Simulation summary

According to optB88-vdW, a (11-20) film of NbSiC2 (about 8 Å thick, with W for the outermost Nb) has a work function of 4.8 eV.
At the r2SCAN meta-GGA level, the (11-20) surface of EuZn2PAs (space group P3m1) (6.1 Å film) shows a work function of 3.4 eV.
At the r2SCAN meta-GGA level, the Ni2GeSi(010) surface (space group Pmc2_1) (thickness t = 16.9 Å) shows a work function of 4.4 eV.
At the DFT (PBEsol) level, the CuMnAs(100) surface (space group P4/nmm) (thickness t = 8.9 Å) (remark: not the ground state) shows a work function of 4.5 eV.
According to optB88-vdW, lead-site arsenic (next to 1 C) in a sheet of Pb3Si2C3 (8.33% As substitution) (remark: doubtful) has a work function of 4.3 eV.
According to DFT (PBE), the (010) surface of MnP-type CrP (space group Pnma) (4.5 Å film) (remark: doubtful) has a work function of 4.7 eV.
At the WC level, the hexagonal close-packed La(0001) surface (thickness t = 9.1 Å) shows a work function of 3.2 eV. Experimentally, La (α, hexagonal, P63/mmc) has a work function of 3.5 eV.
At the DFT (PBEsol) level, the NbWO4(010) surface (space group Cmmm) (thickness t = 14.1 Å) shows a work function of 4.9 eV.
According to DFT (PBEsol), the MoRu(11-20) surface (space group P-6m2) (thickness t = 8.2 Å) has a work function of 4.3 eV.
At the PBE+D3(BJ) level, a 2D sheet of VSnS2Se2 (space group Pm) (2-layer-thick film) (remark: doubtful) shows a work function of 5.4 eV.
At the DFT-LDA level, a sheet of BaZrTe6 (space group Amm2) (1 layer) (remark: doubtful) shows a work function of 4.6 eV.
At the DFT (PBE) level, the FeSi-type PtAl(110) surface (thickness t = 10.4 Å) shows a work function of 4.6 eV.
At the r2SCAN meta-GGA level, the ZrTiSi4(110) surface (space group F222) (thickness t = 8.5 Å) shows a work function of 4.0 eV.
At the WC level, the WAlBi(100) surface (space group I4mm) (thickness t = 5.3 Å) shows a work function of 3.9 eV.
According to DFT (PBE), the Zr4TiC5(100) surface (space group C2/m) (thickness t = 19.0 Å) has a work function of 3.5 eV.
According to DFT (PBE), hafnium-site niobium in a sheet of HfSeTe (25% Nb substitution) (remark: doubtful) has a work function of 4.9 eV.
According to rVV10, a 2D sheet of FeOCl (space group Pmmn) (3-layer-thick film) (remark: not the ground state) has a work function of 6.6 eV.
According to DFT (PBEsol), the SrNi2Ge2(101) surface (space group I4/mmm) (thickness t = 3.8 Å) has a work function of 4.5 eV.
According to DFT (PBE), the neutral vanadium vacancy in a sheet of VS2 (36-site supercell) has a work function of 5.6 eV.
At the DFT (PBEsol) level, the MoNiSi(110) surface (space group F-43m) (thickness t = 3.9 Å) shows a work function of 4.7 eV.
At the DFT (PBE) level, the TaNbN2(11-20) surface (space group P-6m2) (thickness t = 4.4 Å) shows a work function of 4.0 eV.
At the DFT (PBEsol) level, the InGaSb2(010) surface (space group Cm) (thickness t = 11.4 Å) shows a work function of 4.3 eV.
According to DFT (PBEsol), the InCu3O2(0001) surface (space group R-3m) (thickness t = 9.7 Å) has a work function of 4.6 eV.
According to PBE+D3, the neutral gallium vacancy (site 3 of 3) in a sheet of GaTe (36-site supercell) has a work function of 5.0 eV.
According to r²SCAN+D3(BJ), a 2D sheet of SiTe2 (space group P-3m1) (5-layer-thick film) has a work function of 4.9 eV.
According to DFT (PBEsol), the CaNiGeH(100) surface (space group P4/nmm) (thickness t = 5.9 Å) has a work function of 3.3 eV.
According to WC, the W2MoSi6(100) surface (space group C2/m) (thickness t = 3.9 Å) has a work function of 4.8 eV.
According to WC, a (0001) surface slab of Ti (thickness ≈ 9 Å, Ta substituted for the outermost Ti) has a work function of 5.0 eV.
According to r2SCAN meta-GGA, a (001) film of In (about 11 Å thick, with Al for the outermost In) (remark: doubtful) has a work function of 4.5 eV.
According to r2SCAN meta-GGA, the V2B3(001) surface (space group Cmcm) (thickness t = 7.5 Å) has a work function of 4.7 eV.
According to DFT-LDA, the TiNbMo2(010) surface (space group Imm2) (thickness t = 4.4 Å) has a work function of 4.2 eV.
According to DFT (PBE), the Mn(001) surface (space group Fm-3m) (thickness t = 10.5 Å) (remark: doubtful) has a work function of 4.7 eV. In experiments on Mn (I-43m), the work function is 3.83 eV (average of many determinations).